| formula | space group | case | functional | conduction band minimum below the vacuum level [eV] | expt. |
|---|---|---|---|---|---|
| PtS2 | - | isolated sheet | HSE03 | 4.39 | - |
| TiO2 | Pnma | (001) surface, 4.5 Å film | GGA-PBE | 4.23 | TiO2 (phase not stated): electron affinity 3.9 eV |
| Sb4Se3Te3 | C2/m | (010) surface, 4.1 Å film | GGA-PBEsol | 3.55 | - |
| BSbO4 | I-4 | (100) surface, 12.0 Å film | rSCAN | 3.90 | - |